[HSE06] VMnAl2 [F-43m, cubic]: theoretical band gap = 0.5 eV
[HSE06] KNa2VO4, thin (100)-oriented layer, film thickness ~14 Å, plane indexed on the ordered lattice: theoretical min. direct gap = 5.032 eV
[PBEsol] IrPdZnSn [I-4m2, tetragonal], neutral zinc on the iridium site, 32 atoms/cell: density of electronic states g(E) within roughly 0.4 eV on either side of the Fermi level = 0.419 states/eV per atom
[r2SCAN] Sc4CoNi3(110) surface [P4/mmm, tetragonal], slab thickness = 8.8 Å (remark: doubtful): electron work function = 3.7 eV
[HSE06] MgCd4Zn3S8 [Cm], neutral Zn-on-Cd antisite (site 3 of 4), 32-atom cell, from the pure elements: defect formation energy = -0.4 eV
[HSE06] V3Cr3Mn2 [Pmmm, orthorhombic], neutral vacant vanadium site (site 2 of 3), 32-site supercell, all Δμ = 0 relative to the elemental phases (remark: doubtful: it includes the strain energy of another functional's geometry): defect formation energy = 5.2 eV
[r2SCAN] SrPd2Si2, (100) film, about 8 Å thick, with Zn for the outermost Pd: density of electronic states g(E) within roughly 0.2 eV on either side of the Fermi level = 0.348 states/eV per atom
[PBEsol] CaMgB8 [Pmn21, orthorhombic]: E_mix (ref. MgB4 and CaB4, both Pnma) = 16.28 meV atom⁻¹
[optB88-vdW] PdAg2 [Pnma, orthorhombic]: density of electronic states g(E) within roughly 0.4 eV on either side of the Fermi level = 0.354 states/eV per atom
[r2SCAN] La2ScTaO7 [Imma], Sn substituting for Sc, 1 in 4: net spin magnetisation per cell = 1 μ_B, largest on-site spin moment = 0.114 μ_B
[r²SCAN+SOC] BaNiAuP [P4/nmm], (101) surface, 7.3 Å film: electron work function = 3.7 eV
[r²SCAN+D3(BJ)] Hg4SeS3 [Pm, monoclinic]: V/N = 25 Å^3/atom